1. KNaAu2H6 in Cmme, #67: r2SCAN with independent particles and HSE06's gap limiting solar efficiency of a film 50 nm thick 21.7 %